First-principles data

At the r²SCAN level, an aluminum monovacancy paired with a fluorine substitutional on oxygen (VAl–FO) in rhombohedral perovskite lanthanum aluminum oxide (charge -2) (remark: such values missed their lab check, which had only other elements) shows an initial-state La 3d core-level binding energy shift relative to the pristine crystal for an atom 2.7 Å from the defect center of -0.03 eV, a La 3d BE shift vs. the defect-free crystal in the initial-state approximation (single atom 2.8 Å from the defect centre, 3rd highest in value of 3 environments at this distance) of -0.29 eV, a lanthanum 3d initial-state chemical shift in binding energy, referenced to the perfect lattice, for the atom with the 2nd highest value among 3 distinct kinds lying 2.8 Å from the centre of the defect of -0.20 eV, an initial-state La 3d ΔBE referenced to the defect-free host (1 atom, distance to defect center 2.8 Å, algebraic maximum over 3 nonequivalent sites at that distance) of -0.13 eV, an initial-state Al 2p core-level binding energy shift relative to the pristine crystal for an atom 2.9 Å from the defect center of 0.07 eV and an initial-state La 3d core-level binding energy shift relative to the pristine crystal for an atom 3.7 Å from the defect center of -0.24 eV. According to r²SCAN, a hydrogen interstitial defect paired with an aluminum substitutional on lanthanum (Hᵢ–Al_{La}) in hexagonal lanthanum(III) oxide (#164) (charge -1) (remark: such values missed their lab check, which had only other elements) has an initial-state La 3d core-level binding energy shift relative to the pristine crystal for an atom 2.0 Å from the defect center of 0.02 eV, an initial-state La 3d BE shift vs. the perfect crystal (avg. of 2 atoms, 2.5 Å from defect center) of 0.13 eV, an initial-state La 3d core-level binding energy shift relative to the pristine crystal for an atom 4.4 Å from the defect center of 0.09 eV, an initial-state La 3d BE shift vs. the perfect crystal (avg. of 2 atoms, 4.5 Å from defect center) of -0.19 eV, an initial-state La 3d core-level binding energy shift relative to the pristine crystal for an atom 4.7 Å from the defect center of 0.11 eV and an initial-state La 3d core-level binding energy shift relative to the pristine crystal for an atom 6.3 Å from the defect center of -0.15 eV.